Simulation summary

## monoclinic Cu16Fe8RhSi7Se32 (C2, #5)
r2SCAN results
total magnetic moment per atom: 0.00 μB/atom

## tetragonal ordered Mg0.5Cd0.5Se (P-4m2, #115)
HSE06 results
theoretical smallest direct band-gap energy E_g,dir: 2.44 eV
theoretical band gap with SOC: 2.31 eV
ρ_calc: 4.43 g/cm3
energy above the lowest-energy combination of other phases: 5 meV atom⁻¹